Calculated properties

* ZrTi2Ru (space group P4/mmm): DFT (PBEsol) ⟨ρλ⟩ (orientational average) 9.448 10⁻¹⁶ Ω m², basal-plane resistivity scaling figure of merit (ρ0λ) 8.054 10⁻¹⁶ Ω m², out-of-plane (c-axis) ρλ product 14.46 10⁻¹⁶ Ω m², isotropic Poisson ratio (VRH) 0.286, longitudinal sound speed in the polycrystalline material 5.773 km s⁻¹, S-wave velocity of the polycrystalline material 3.159 km s⁻¹
* CCdHf₂ (space group R3m, rhombohedral): DFT (PBEsol) ⟨ρλ⟩ (orientational average) 15.60 10⁻¹⁶ Ω m², basal-plane resistivity scaling figure of merit (ρ0λ) 12.56 10⁻¹⁶ Ω m², out-of-plane (c-axis) ρλ product 30.23 10⁻¹⁶ Ω m², isotropic Poisson ratio (VRH) 0.357, longitudinal sound speed in the polycrystalline material 3.896 km s⁻¹, S-wave velocity of the polycrystalline material 1.836 km s⁻¹
* AgCuPt₂ (space group P4mm, tetragonal): DFT (PBEsol) ⟨ρλ⟩ (orientational average) 7.917 10⁻¹⁶ Ω m², basal-plane resistivity scaling figure of merit (ρ0λ) 6.405 10⁻¹⁶ Ω m², out-of-plane (c-axis) ρλ product 14.99 10⁻¹⁶ Ω m², isotropic Poisson ratio (VRH) 0.348, longitudinal sound speed in the polycrystalline material 4.273 km s⁻¹, S-wave velocity of the polycrystalline material 2.060 km s⁻¹
* CuPt₂Zn (space group I4/mmm, tetragonal): DFT (PBEsol) ⟨ρλ⟩ (orientational average) 8.891 10⁻¹⁶ Ω m², basal-plane resistivity scaling figure of merit (ρ0λ) 9.140 10⁻¹⁶ Ω m², out-of-plane (c-axis) ρλ product 8.430 10⁻¹⁶ Ω m², isotropic Poisson ratio (VRH) 0.355, longitudinal sound speed in the polycrystalline material 4.389 km s⁻¹, S-wave velocity of the polycrystalline material 2.080 km s⁻¹
* NiInCu2 (space group I-4m2), on the lattice of NiAgCu2: DFT (PBEsol) ⟨ρλ⟩ (orientational average) 7.559 10⁻¹⁶ Ω m², basal-plane resistivity scaling figure of merit (ρ0λ) 8.056 10⁻¹⁶ Ω m², out-of-plane (c-axis) ρλ product 6.729 10⁻¹⁶ Ω m²
* AuCuHfPt (space group I-4m2, tetragonal): DFT (PBEsol) ⟨ρλ⟩ (orientational average) 26.43 10⁻¹⁶ Ω m², basal-plane resistivity scaling figure of merit (ρ0λ) 21.38 10⁻¹⁶ Ω m², out-of-plane (c-axis) ρλ product 50.12 10⁻¹⁶ Ω m², isotropic Poisson ratio (VRH) 0.389, longitudinal sound speed in the polycrystalline material 3.906 km s⁻¹, S-wave velocity of the polycrystalline material 1.663 km s⁻¹
* Rh2CuSn (space group P4/mmm): DFT (PBEsol) ⟨ρλ⟩ (orientational average) 17.13 10⁻¹⁶ Ω m², basal-plane resistivity scaling figure of merit (ρ0λ) 17.42 10⁻¹⁶ Ω m², out-of-plane (c-axis) ρλ product 16.58 10⁻¹⁶ Ω m², isotropic Poisson ratio (VRH) 0.353, longitudinal sound speed in the polycrystalline material 5.089 km s⁻¹, S-wave velocity of the polycrystalline material 2.424 km s⁻¹
* ordered Ti₁.₅Hf₀.₅Cu (space group P4/mmm, tetragonal): r2SCAN meta-GGA ⟨ρλ⟩ (orientational average) 13.19 10⁻¹⁶ Ω m², basal-plane resistivity scaling figure of merit (ρ0λ) 10.77 10⁻¹⁶ Ω m², out-of-plane (c-axis) ρλ product 23.94 10⁻¹⁶ Ω m²
* RuSiY (space group P-6m2, hexagonal): DFT (PBEsol) ⟨ρλ⟩ (orientational average) 11.89 10⁻¹⁶ Ω m², basal-plane resistivity scaling figure of merit (ρ0λ) 12.61 10⁻¹⁶ Ω m², out-of-plane (c-axis) ρλ product 10.68 10⁻¹⁶ Ω m², isotropic Poisson ratio (VRH) 0.373, longitudinal sound speed in the polycrystalline material 4.584 km s⁻¹, S-wave velocity of the polycrystalline material 2.066 km s⁻¹
* AgMgY₂ (space group P4/mmm, tetragonal): DFT (PBEsol) ⟨ρλ⟩ (orientational average) 18.15 10⁻¹⁶ Ω m², basal-plane resistivity scaling figure of merit (ρ0λ) 16.70 10⁻¹⁶ Ω m², out-of-plane (c-axis) ρλ product 21.98 10⁻¹⁶ Ω m², isotropic Poisson ratio (VRH) 0.280, longitudinal sound speed in the polycrystalline material 4.193 km s⁻¹, S-wave velocity of the polycrystalline material 2.317 km s⁻¹
* TiPdS2 (space group R-3m): DFT (PBEsol) ⟨ρλ⟩ (orientational average) 14.12 10⁻¹⁶ Ω m², basal-plane resistivity scaling figure of merit (ρ0λ) 15.72 10⁻¹⁶ Ω m², out-of-plane (c-axis) ρλ product 11.74 10⁻¹⁶ Ω m², isotropic Poisson ratio (VRH) 0.344, longitudinal sound speed in the polycrystalline material 5.152 km s⁻¹, S-wave velocity of the polycrystalline material 2.516 km s⁻¹
* GaNiSc (space group P6₃/mmc, hexagonal): DFT (PBEsol) ⟨ρλ⟩ (orientational average) 11.10 10⁻¹⁶ Ω m², basal-plane resistivity scaling figure of merit (ρ0λ) 14.04 10⁻¹⁶ Ω m², out-of-plane (c-axis) ρλ product 7.821 10⁻¹⁶ Ω m², isotropic Poisson ratio (VRH) 0.291, longitudinal sound speed in the polycrystalline material 5.532 km s⁻¹, S-wave velocity of the polycrystalline material 3.002 km s⁻¹